| formula | symmetry | functional | energy of formation [eV per atom] |
|---|---|---|---|
| cubic Cs3NaSe | Pm-3m | SOGGA | -0.53 |
| Pd6In3Ti2Ga | Cmmm | DFT (PBEsol) | -0.60 |